compound  symmetry  case  functional  theoretical minimum direct band gap [eV]
Cs2AuScH6  Cm  -  DD-RSH-CAM  4.744
O4ScY  Cm  (010) biaxial strain, ε = -1%  hybrid DFT (HSE06)  5.723